Simulation summary

a (1 0 0)-oriented orthorhombic hafnium germanate surface (Cmmm, No. 65) (film 9.8 angstroms in thickness) was studied in PBE, where its average nearest-neighbor distance equals 1.922 Å, its height difference between the highest and lowest nuclei in the film equals 9.192 Å and its shortest interatomic distance d_min equals 1.815 Å.
Within PBEsol, a (1 0 0)-oriented tetragonal O4TiV surface (P-42_1m, No. 113) (film 4.6 angstroms in thickness) is found to have an average nearest-neighbor distance of 1.793 Å, a height difference between the highest and lowest nuclei in the film of 4.246 Å and a shortest interatomic distance d_min of 1.768 Å.
Within PBEsol, a (10-10)-oriented trigonal HfN3Ti2 surface (P-3m1, No. 164) (film 10.6 angstroms in thickness) is found to have an average nearest-neighbor distance of 2.043 Å, a height difference between the highest and lowest nuclei in the film of 9.382 Å and a shortest interatomic distance d_min of 1.949 Å.
A two-dimensional (2D) nanosheet of hexagonal MoSSe (P6_3mc, No. 186) (2-layer) was studied in PBE+D3(BJ), where its average nearest-neighbor distance equals 2.446 Å, its vertical distance between the top and bottom atoms equals 9.466 Å and its avg. interlayer spacing equals 6.221 Å.
Within LDA, a (1 0 0)-oriented monoclinic Co3Ni2Si10 surface (C2/m, No. 12) (film 10.8 angstroms in thickness) is found to have an average nearest-neighbor distance of 2.258 Å, a height difference between the highest and lowest nuclei in the film of 9.600 Å and a shortest interatomic distance d_min of 2.211 Å.
Within r2SCAN, a (0001)-oriented hexagonal LiZn3 surface (P6_3/mmc, No. 194) (film 6.4 angstroms in thickness) is found to have an average nearest-neighbor distance of 2.703 Å, a height difference between the highest and lowest nuclei in the film of 4.713 Å and a shortest interatomic distance d_min of 2.677 Å.
a (1 1 0)-oriented CsCl-type LiMg surface (film 4.8 angstroms in thickness) was studied in PBEsol, where its average nearest-neighbor distance equals 3.034 Å, its height difference between the highest and lowest nuclei in the film equals 3.420 Å and its shortest interatomic distance d_min equals 3.005 Å.
The (110) surface of rock-salt TiC (Fm-3m) (7.6 Å film) was studied in PBEsol, where its average nearest-neighbor distance equals 2.099 Å, its height difference between the highest and lowest nuclei in the film equals 6.093 Å and its shortest interatomic distance d_min equals 2.034 Å.
Within PBEsol, a (11-20)-oriented trigonal LiCAF surface (P312, No. 149) (film 7.5 angstroms in thickness) is found to have an average nearest-neighbor distance of 1.824 Å, a height difference between the highest and lowest nuclei in the film of 6.991 Å and a shortest interatomic distance d_min of 1.721 Å.
Within PBE, a (1 1 0)-oriented full-Heusler Co2GaMn surface (film 8.1 angstroms in thickness) is found to have an average nearest-neighbor distance of 2.436 Å, a height difference between the highest and lowest nuclei in the film of 6.355 Å and a shortest interatomic distance d_min of 2.393 Å.
Within PBE, the (0001) surface of hcp Co (P63/mmc) (6.0 Å film) is found to have an average nearest-neighbor distance of 2.448 Å, a height difference between the highest and lowest nuclei in the film of 3.961 Å and a shortest interatomic distance d_min of 2.448 Å.
a (0001)-oriented rhombohedral InO3Sc surface (R-3, No. 148) (film 14.4 angstroms in thickness) was studied in PBEsol, where its average nearest-neighbor distance equals 2.057 Å, its height difference between the highest and lowest nuclei in the film equals 12.18 Å and its shortest interatomic distance d_min equals 1.979 Å.
Within PBE, a (11-20)-oriented hexagonal Pt2Si3 surface (P6_3/mmc, No. 194) (film 3.9 angstroms in thickness) is found to have an average nearest-neighbor distance of 2.373 Å, a height difference between the highest and lowest nuclei in the film of 2.020 Å and a shortest interatomic distance d_min of 2.365 Å.
a (0 1 0)-oriented monoclinic ordered Co2Si0.5Ge0.5 surface (P2_1/m, No. 11) (film 5.6 angstroms in thickness) was studied in PBEsol, where its average nearest-neighbor distance equals 2.333 Å, its height difference between the highest and lowest nuclei in the film equals 4.183 Å and its shortest interatomic distance d_min equals 2.258 Å.
The (100) surface of PdPtSi2 (Pmn21) (5.4 Å film) was studied in PBE, where its average nearest-neighbor distance equals 2.401 Å, its height difference between the highest and lowest nuclei in the film equals 3.392 Å and its shortest interatomic distance d_min equals 2.384 Å.
A (11-20) surface slab of lithium thioindate (around 8 Å in thickness, indices relative to the ordered structure's axes, outermost S exchanged for Se) was studied in PBEsol, where its average nearest-neighbor distance equals 2.477 Å, its vertical distance between the top and bottom atoms equals 6.760 Å and its distance from a substituent to the closest unsubstituted atom of the slab equals 2.520 Å.
Within PBEsol, a (1 1 0)-oriented orthorhombic zirconium disilicide surface (Cmcm, No. 63) (film 7.1 angstroms in thickness) is found to have an average nearest-neighbor distance of 2.512 Å, a height difference between the highest and lowest nuclei in the film of 6.027 Å and a shortest interatomic distance d_min of 2.386 Å.
a (11-20)-oriented trigonal As2GaIn2P surface (P3m1, No. 156) (film 6.3 angstroms in thickness) was studied in PBE, where its average nearest-neighbor distance equals 2.516 Å, its height difference between the highest and lowest nuclei in the film equals 4.936 Å and its shortest interatomic distance d_min equals 2.341 Å.
a (0001)-oriented hexagonal titanium surface (P6/mmm, No. 191) (film 6.5 angstroms in thickness) was studied in PBEsol, where its average nearest-neighbor distance equals 2.631 Å, its height difference between the highest and lowest nuclei in the film equals 5.325 Å and its shortest interatomic distance d_min equals 2.607 Å.
Within PBEsol, a (11-20)-oriented rhombohedral NiPt surface (R-3m, No. 166) (film 6.7 angstroms in thickness) is found to have an average nearest-neighbor distance of 2.506 Å, a height difference between the highest and lowest nuclei in the film of 5.225 Å and a shortest interatomic distance d_min of 2.434 Å.
Within PBE, the (10-10) surface of ZrTi2N3 (P-3m1) (8.0 Å film) is found to have an average nearest-neighbor distance of 2.035 Å, a height difference between the highest and lowest nuclei in the film of 6.835 Å and a shortest interatomic distance d_min of 1.942 Å.
The (100) surface of Mg2Cu2SnSb (Pmn21) (4.3 Å film) was studied in r2SCAN, where its average nearest-neighbor distance equals 2.572 Å, its height difference between the highest and lowest nuclei in the film equals 2.278 Å and its shortest interatomic distance d_min equals 2.517 Å.
a (1 0 0)-oriented monoclinic Hf2N3Ti surface (C2/m, No. 12) (film 13.2 angstroms in thickness) was studied in PBEsol, where its average nearest-neighbor distance equals 2.142 Å, its height difference between the highest and lowest nuclei in the film equals 11.12 Å and its shortest interatomic distance d_min equals 2.046 Å.
a (11-20)-oriented hexagonal indium nitride surface (film 5.3 angstroms in thickness) was studied in PBEsol, where its average nearest-neighbor distance equals 2.087 Å, its height difference between the highest and lowest nuclei in the film equals 3.625 Å and its shortest interatomic distance d_min equals 2.060 Å.